First-principles data

- reaction Mo(C2H4)Cp2Cl* → MoCp2Cl* + C2H4* on Mo(110): rev-vdW-DF2 length of the breaking Mo-C bond in the transition state 3.08 angstrom, abs(ν$_{imag}$) at the TS, rigid slab 245 cm^-1, net adsorbate charge at the transition state from Bader analysis -3.10 e, ZPVE correction to the forward barrier height -0.04 eV